## vacancy-compensated Zn-doped Pca2₁ ZrO2, Zn on 3.12% of cation sites and vacancies on 1.56% of O sites, -2% biaxially strained (111) film, disorder represented by a single Zr31ZnO63 SQS, concerted polarization flip along the tetragonal pathway
DFT-LDA results
remark: the same calculation in r2SCAN+rVV10 missed its lab check; real films switch at far lower fields
intrinsic coercive field from the path's steepest slope (forward): 8.3 MV/cm
intrinsic coercive field from the path's steepest slope (backward): 8.3 MV/cm

## wurtzite AlN with Mg on 8.33% of the cation sites and Hf on 8.33% of the cation sites, (0001) film at -2% biaxial strain, one quasi-random Al40Mg4Hf4N48 cell, uniform polarization reversal through the layered hexagonal structure
r2SCAN meta-GGA results
remark: the same calculation in r2SCAN+rVV10 missed its lab check; real films switch at far lower fields
intrinsic coercive field from the path's steepest slope (forward): 38.7 MV/cm
intrinsic coercive field from the path's steepest slope (backward): 38.0 MV/cm

## vacancy-compensated Gd-doped Pca2₁ Hf0.75Zr0.25O2, Gd on 6.25% of cation sites and vacancies on 1.56% of O sites, σ = 0, one Hf23Zr7Gd2O63 SQS supercell, coherent polarization reversal with polar/spacer layer exchange
r2SCAN meta-GGA results
remark: the same calculation in r2SCAN+rVV10 missed its lab check; real films switch at far lower fields
intrinsic coercive field from the path's steepest slope (forward): 12.5 MV/cm
intrinsic coercive field from the path's steepest slope (backward): 9.4 MV/cm

## vacancy-compensated Ga-doped Pca2₁ ZrO2, Ga on 6.25% of cation sites and vacancies on 1.56% of O sites, (111)-oriented film at +1% epitaxial strain, biaxial, one Zr30Ga2O63 special quasirandom structure, uniform switching through the Pbcm phase, oxygen ions passing through the cation planes
DFT (PBEsol) results
remark: the same calculation in r2SCAN+rVV10 missed its lab check; real films switch at far lower fields
intrinsic coercive field from the path's steepest slope (forward): 14.6 MV/cm
intrinsic coercive field from the path's steepest slope (backward): 14.4 MV/cm

## polar o-HfO2 co-doped on the cation sublattice with Al (3.12%) and V (3.12%), σ = 0, one Hf30AlVO64 SQS supercell, coherent polarization reversal with polar/spacer layer exchange
r2SCAN meta-GGA results
remark: the same calculation in r2SCAN+rVV10 missed its lab check; real films switch at far lower fields
intrinsic coercive field from the path's steepest slope (forward): 12.2 MV/cm
intrinsic coercive field from the path's steepest slope (backward): 13.4 MV/cm

## polar o-HfO2 co-doped on the cation sublattice with Al (6.25%) and Ta (6.25%), -2% biaxially strained (001) film, disorder represented by a single Hf28Al2Ta2O64 SQS, concerted polarization flip along the tetragonal pathway
r2SCAN+rVV10 results
remark: this method missed its lab check; real films switch at far lower fields
intrinsic coercive field from the path's steepest slope (forward): 19.0 MV/cm
intrinsic coercive field from the path's steepest slope (backward): 19.7 MV/cm

## polar orthorhombic (Pca21) HfO2 with La on 6.25% of the cation sites and compensating vacancies on 1.56% of the O sites, (001) film at 0% biaxial strain, one quasi-random Hf30La2O63 cell, uniform polarization reversal with the polar and spacer layers swapping roles
DFT (PBEsol) results
remark: the same calculation in r2SCAN+rVV10 missed its lab check; real films switch at far lower fields
intrinsic coercive field from the path's steepest slope (forward): 18.0 MV/cm
intrinsic coercive field from the path's steepest slope (backward): 7.9 MV/cm

## Pca2_1 ZrO2:Sc with 6.25% Sc on the cation sublattice and 1.56% compensating plus 3.12% uncompensated V_O on the O sublattice, 0 GPa, one Zr30Sc2O61 quasirandom supercell, spatially uniform +P to −P switching, cross-plane oxygen motion through Pbcm
r2SCAN meta-GGA results
remark: the same calculation in r2SCAN+rVV10 missed its lab check; real films switch at far lower fields
intrinsic coercive field from the path's steepest slope (forward): 14.3 MV/cm
intrinsic coercive field from the path's steepest slope (backward): 13.8 MV/cm

## wurtzite ZnO with Sc on 8.33% of the cation sites and compensating vacancies on 4.17% of the cation sites, stress-free, one quasi-random Zn42Sc4O48 cell, uniform polarization reversal through the layered hexagonal structure
r2SCAN meta-GGA results
remark: the same calculation in r2SCAN+rVV10 missed its lab check; real films switch at far lower fields
intrinsic coercive field from the path's steepest slope (forward): 11.1 MV/cm
intrinsic coercive field from the path's steepest slope (backward): 11.1 MV/cm

## vacancy-compensated In-doped Pca2₁ ZrO2, In on 6.25% of cation sites and vacancies on 1.56% of O sites, (111) film, +2% biaxial strain, Zr30In2O63 SQS cell, homogeneous polarization switching with polar and spacer layers interchanged
DFT (PBEsol) results
remark: the same calculation in r2SCAN+rVV10 missed its lab check; real films switch at far lower fields
intrinsic coercive field from the path's steepest slope (forward): 6.0 MV/cm
intrinsic coercive field from the path's steepest slope (backward): 6.2 MV/cm

## HfO2:Ti (Pca2₁, Ti on 6.25% of cation sites), (111) film, -2% biaxial strain, Hf30Ti2O64 SQS cell, homogeneous polarization switching with polar and spacer layers interchanged
DFT (PBEsol) results
remark: the same calculation in r2SCAN+rVV10 missed its lab check; real films switch at far lower fields
intrinsic coercive field from the path's steepest slope (forward): 13.2 MV/cm
intrinsic coercive field from the path's steepest slope (backward): 11.2 MV/cm

## wurtzite Zn0.67Mg0.33O doped with Ge (4.17% of cation sites), charge-compensated by cation vacancies (4.17% of cation sites), zero stress, one Zn28Mg16Ge2O48 SQS supercell, coherent switching path through the planar layered-hexagonal structure
r2SCAN meta-GGA results
remark: the same calculation in r2SCAN+rVV10 missed its lab check; real films switch at far lower fields
intrinsic coercive field from the path's steepest slope (forward): 9.8 MV/cm
intrinsic coercive field from the path's steepest slope (backward): 9.6 MV/cm

## w-GaN:Lu with Lu at 33.3% of cation sites, film orientation (0001), biaxial strain -2%, one Ga32Lu16N48 SQS, switching path: uniform, via layered hexagonal
r2SCAN meta-GGA results
remark: the same calculation in r2SCAN+rVV10 missed its lab check; real films switch at far lower fields
intrinsic coercive field from the path's steepest slope (forward): 36.0 MV/cm
intrinsic coercive field from the path's steepest slope (backward): 38.1 MV/cm

## vacancy-compensated Sr-doped Pca2₁ Hf0.5Zr0.5O2, Sr on 3.12% of cation sites and vacancies on 1.56% of O sites, +2% biaxially strained (001) film, disorder represented by a single Zr16Hf15SrO63 SQS, concerted polarization flip along the tetragonal pathway
DFT-LDA results
remark: the same calculation in r2SCAN+rVV10 missed its lab check; the tetragonal structure is no minimum here, so the path may pass by others; real films switch at far lower fields
intrinsic coercive field from the path's steepest slope (forward): 11.1 MV/cm
intrinsic coercive field from the path's steepest slope (backward): 8.1 MV/cm

## w-AlN:Fe with Fe at 8.33% of cation sites, zero stress, one Al44Fe4N48 SQS supercell, coherent switching path through the planar layered-hexagonal structure
r2SCAN meta-GGA results
remark: the same calculation in r2SCAN+rVV10 missed its lab check; an electronic state is unsure; real films switch at far lower fields
intrinsic coercive field from the path's steepest slope (forward): 31.2 MV/cm
intrinsic coercive field from the path's steepest slope (backward): 31.2 MV/cm